First-principles data

second intermediate in the aqueous cleavage of the Si-O bond of Si(OSiH3)2(OH)-OSiH3 (a cluster model of SiO2) by water, 3 further explicit waters, in pure water, associative path; at this point: adduct by ωB97M-V/SMD//B3LYP-D4 => Si-O Wiberg bond order (bond to the leaving group) 0.48, intrinsic atomic orbital charge on the central Si 1.85 e, intrinsic atomic orbital charge on the leaving O -0.98 e
bare NiSi(010) surface, indexed in Pnma with b as the shortest axis, etch step NF3(g) → F (on 1 Si) + NF2 (on 1 Si) (NF3 breaking its N-F bond), 1.13 nm² cell by transition-state theory on r²SCAN+rVV10 (remark: not checked against measurements; the surface is metastable, as it has a lower form) => log10 of the rate of crossing the barrier in s⁻¹ (from the gas at 1 Torr, per free site, 250 °C) 4.6, log10 of the rate of crossing the barrier in s⁻¹ (from the gas at 1 Torr, per free site, 600 °C) 3.9, log10 of the rate constant of crossing the barrier in s⁻¹ (from the adsorbed state, 25 °C) 10.7, log10 of the rate constant of crossing the barrier in s⁻¹ (from the adsorbed state, 250 °C) 11.7, log10 of the rate constant of crossing the barrier in s⁻¹ (from the adsorbed state, 600 °C) 12.2
GaN, point defect Cu_{Ga}, charge +1, spin 3/2, about C3v symmetry, nucleus: Ga with 4 N at 1.94 to 1.96 Å, 5.2 Å from the atom with the most spin by r²SCAN on HSE06 geometries => quadrupole coupling eQVzz/h of ⁶⁹Ga 5.30 MHz, net spin on the atom (in its Voronoi cell) -0.001 electrons
reaction of the F⁻ anion with Ge(OH)2F–SiH3 (model compound for SiGe) that cleaves the Ge–Si linkage in water, 3 further explicit waters, etchant at 1 mol/L, associative path by r²SCAN-D4/SMD//B3LYP-D4 (remark: this method missed its lab check; B3LYP-D4 and ωB97M-V disagree, so the saddle may be misplaced; ωB97M-V's barriers for Ge and SiGe are far above those from measured etch rates) => Gibbs energy barrier at 25 °C (largest rise from the reactants or any minimum reached first) 146.5 kJ/mol, log10 of the Eyring rate per bond in s⁻¹ (25 °C, 1 mol/L of etchant) -12.9
gas-phase dissociative ionization e⁻ + SiH(NMe2) → SiH⁺ + NMe2 + 2 e⁻ by ωB97M-V//ωB97X-D3(BJ) (remark: not checked against measurements) => thermochemical threshold energy at 0 K 11.83 eV
a regular O atom near the interface of amorphous HfO2 on amorphous In3GaZn2O8, 0.4 Å into the amorphous HfO2 from interface 1, total charge +1, reaction: O-H → H on another O, sought towards the channel's middle by r²SCAN + harmonic transition-state theory (remark: one path at one site in one model; only H's modes are counted, with one too many at the saddle; no tunnelling; not checked against measurements) => kinetic isotope effect on the reverse rate, hydrogen over deuterium (at 125 °C) 1.9, kinetic isotope effect on the reverse rate, hydrogen over deuterium (at 400 °C) 1.4
orthorhombic Ni3Ta, r2SCAN structure, axes a < c < b by LAK => mean Fermi velocity 3.43 ×10⁵ m/s
freestanding (010)-oriented ZrO2 thin film 6 cation layers thick, cut from the ferroelectric orthorhombic Pca2_1 phase, polar axis c, with 1 HCl taken up on each face per 27 Å² cell by r²SCAN+rVV10 (remark: not checked against measurements; sensitive to the arrangement of H; the k-mesh can miss a band edge) => ionisation energy (mean of both faces) 7.81 eV, electron affinity (mean of both faces) 3.94 eV, calculated band gap (counting any surface states) 3.87 eV
Pt2Si (space group I4/mmm), (103)-oriented surface, outer planes as cut: Pt/Si/Pt/Pt at depths of 0.0/0.4/0.9/1.8 Å, axes: 4.0 × 4.0 × 6.0 Å by optB88-vdW//rev-vdW-DF2 (remark: not checked against measurements) => work function 5.29 eV; vs expt.: Pt2Si (I4/mmm): work function = 5.6 eV
adsorbed CF on the hydroxylated (-111) surface of monoclinic HfO2, with 2.3 terminal and 2.3 bridging OH groups per nm², coverage 0.76 per nm², intact by RPBE-D3//r²SCAN+rVV10 (remark: not checked against measurements; at best metastable, as a reacted form is lower in r2SCAN+rVV10) => adsorption energy (negative if bound) -1.95 eV
NH3-mediated Si–N bond cleavage in the SiF3-NHSiH3 cluster model of SiN_x in water, 3 further explicit waters, etchant at 1 mol/L, associative path by LC-ωPBE-D3(BJ)/SMD//B3LYP-D4 (remark: this method missed its lab check) => Gibbs energy of the fourth transition state relative to the separated reactants (Si-N breaks, 25 °C) -6.5 kJ/mol, Gibbs energy of the product complex relative to the separated reactants (25 °C) -34.1 kJ/mol
RuO4 adsorbed at the bare (110) facet of InP, coverage 0.68 per nm², reacted: split into RuO3 (on In and P) and O (on In and P), 1 Ru-O bond opened by ωB97M-V//r²SCAN+rVV10 (remark: the same calculation in r2SCAN+rVV10 missed its lab check; other products may be lower) => reactive adsorption energy from the gas (negative if exothermic) -6.82 eV
reduced-density amorphous InGaZnO4 (ρ = 5.53 g cm⁻³), Zn atom (bonded to 4 O; 3.68 Å from the defect) at an O vacancy holding two H (charge +2; as one H on metal and a hydroxyl; the missing O was bonded to 2 In and 2 Zn; nearest metals In at 1.9 Å, In at 2.1 Å, Zn at 2.4 Å, Zn at 3.1 Å and Ga at 3.6 Å) by r2SCAN meta-GGA (remark: not checked against measurements; a learned potential made the glass; without the cell's charged background, about 0.2 eV higher per unit of positive charge; with the core hole its sign may differ) => initial-state Zn 1s binding-energy shift (relative to its element's mean in the defect-free film) -0.02 eV, initial-state Zn 1s binding-energy shift (relative to the same atom without the defect) -0.07 eV
adsorbate-free W (110) facet, surface W atom (bonded to 10 W, and to F and Mo of the adsorbate; level with the adsorbate-free surface's top heavy atom; one of 2 alike) beside the adsorbed product of the step MoF6 → MoF5* + F*, coverage 0.88 per nm² by PBEsol ΔSCF on r²SCAN+rVV10 geometries (remark: its lab check passed, but had no case like this; the product may have lower forms) => core-level W 4f7/2 binding energy (from the Fermi level, calibrated to one measured line) 31.35 eV, core-level W 4f7/2 binding-energy shift (relative to the substrate's own line) -0.05 eV
a-GaZnO (Ga:Zn = 2:1), O atom (bonded to 1 Ga and 2 Zn; 3.27 Å from the defect) at an O vacancy (charge +2; the missing O was bonded to 1 Ga and 2 Zn; nearest metals Ga at 1.9 Å, Zn at 2.9 Å, Ga at 2.9 Å, Zn at 3.0 Å and Zn at 3.1 Å) by LAK on r²SCAN geometries (remark: such values missed their lab check; a learned potential made the glass) => quadrupole coupling C_Q of ¹⁷O 4.93 MHz
AlCl3 adsorbed at the bare (100) facet of MgO, coverage 0.71 per nm², intact by ωB97M-V//r²SCAN+rVV10 (remark: not checked against measurements) => adsorption energy (against half a free Al2Cl6 molecule) -2.23 eV